Computed values

OH-terminated α-cristobalite SiO2(101) bearing 4.9 single Si–OH groups per square nanometer, C atom (in C8H23OSb2Si2; bonded to 3 H and Si; one of 6 alike) of the adsorbed product of the step O-Sb(OEt)2* + Sb(SiMe3)3 → O-Sb(OEt)(Sb(SiMe3)2)* + SiMe3(OEt) (earlier: Sb(OEt)3 binds at O-H and loses OEt as EtOH), 0.61 nm⁻² coverage; HSE06 ΔSCF on r2SCAN+rVV10 geometries (remark: its lab check passed, but had no case like this; the product may have lower forms; less sure, as electrons probably drifted into a level that the hole pulls down); BE(C 1s) relative to E_vac of the surface prior to adsorption (single-line experimental calibration): 289.85 eV
hydroxylated (0001) surface of α-Al2O3 with a bridging OH density of 15.3 nm⁻², C atom (in a molecule with no bond to the surface; bonded to N and 2 C; C-N 1.36 Å, C-C 1.40 to 1.41 Å) of intact adsorbed benzotriazole, 0.73 nm⁻² coverage; r2SCAN ΔSCF on r2SCAN+rVV10 geometries (remark: its lab check passed, but had no case like this); BE(C 1s) relative to E_vac of the surface prior to adsorption (single-line experimental calibration): 290.46 eV